First-principles data

With r²SCAN, we obtain for substitutional Ge on the Ga site (GeGa) in NaGaTe2 (I-42d, no. 122) (1 out of 8) a net spin moment of the cell of 0.999 μB and a largest spin moment on one atom of 0.129 μB.
With PBEsol+SOC, we obtain for substitutional Ni on the Ga site (NiGa) in wurtzite GaAs (P63mc, no. 186) (1 out of 18) (remark: doubtful) a net spin moment of the cell of 0.996 μB and a largest spin moment on one atom of 0.467 μB.
With PBEsol+SOC, we obtain for substitutional Sn on the Bi site (SnBi) in K4Na2AsBi (P-6m2, no. 187) (1 out of 4) (remark: doubtful: the moment doesn't fit the electron count, so bands are partly filled on this k-mesh) a net spin moment of the cell of 0.674 μB, a largest spin moment on one atom of 0.178 μB and a largest orbital moment on one atom, in size of 0.030 μB.
Calculations on a neutral Ti-site vacancy (VTi) in CdTiO3 (Pmc21, no. 26) (40-site supercell) with r2SCAN+D3(BJ)-ATM yield a net spin moment of the cell of 4 μB and a largest spin moment on one atom of 0.836 μB.